formula  space group  system  method  remark  result  expt.
ZnMgGeO4  No. 74  -  DFT-PBEsol  -  electron effective mass 0.30 electron masses  -
calcium carbodiimide (CaCN2)  No. 166  (11-20) slab, 7.4 Å film  DFT (LDA)  -  ionization energy 4.77 eV  -
ordered Mg0.5Zn0.5O(0 1 0) surface  No. 12  4.6 Å film  HSE06@PBE  doubtful: the step to a band edge, which was taken from another method's bands, may not hold here  ionization energy 5.88 eV  -
PtNiSi2  Pmc21  -  DFT-PBE  -  density of states at the Fermi level 0.240 states/eV per atom  -
Rb3NaMg4F12  Im-3m  -  DFT-PBE  -  energy of mixing from RbMgF3 and NaMgF3 in the Pm-3m structure 4.931 meV/atom  -
RuWN2  No. 156  neutral C_i defect, 32-atom cell, from the pure elements  DFT-PBEsol  doubtful: it includes the strain energy of another functional's geometry  formation energy 4.74 eV  -
Sb2Se3  Pnma  sheet, 2 layers  PBE+D3(BJ)  -  mean distance to the nearest neighbour 2.670 Å; height between the outermost atoms 11.23 Å; mean spacing of the layers 5.966 Å  -
CdAu3  No. 221  -  MS2  doubtful: it includes the strain energy of another functional's geometry  formation energy -0.13 eV per atom  -
dhcp Al  P63/mmc  neutral Al vacancy (site 2 of 2), 36-atom cell, from the pure elements  PET-MAD-S 1.6 (machine-learned potential)  -  formation energy 0.73 eV  -
Mo2Nb2SSe7  No. 156  -  PBE+D3(BJ)  doubtful  density of states within about 0.4 eV of the Fermi level 0.388 states/eV per atom  -
MoSnS2Se2  No. 8  2D form, 1 layer  PBE+D3(BJ)  -  work function 5.41 eV  -
hafnium chloronitride (HfNCl)  -  Zr_Hf defect in a sheet, 1 in 8  DFT-PBE  -  electron affinity 4.42 eV  -
tetragonal zirconium trialuminide  -  neutral Zr_Al defect (site 1 of 3), 40-atom cell, Al-rich  DFT (LDA)  doubtful: it includes the strain energy of another functional's geometry  formation energy 3.72 eV  -
Li  Im-3m  Zr substituting for Li, 1 in 54  DFT (LDA)  -  density of states within about 0.4 eV of the Fermi level 0.549 states/eV per atom  -
wurtzite cadmium(II) selenide  No. 186  -  PBE0@PBE  -  calculated widest gap near the Fermi level 2.245 eV; calculated gap between filled and empty levels 2.245 eV  band gap = 1.7 eV (bulk)
rock-salt calcium monoselenide(0 0 1) surface  No. 225  14.7 Å film  DFT-PBEsol  -  mean distance to the nearest neighbour 2.904 Å; distance between the film's outermost nuclei 11.83 Å; shortest distance between two atoms 2.863 Å  -